DFT results

crystal, space group, theory, compression modulus [GPa]
tetragonal ordered BaScAs0.75P0.25, "I4mm, no. 107", MACE-MPA-0 (machine-learned potential), 35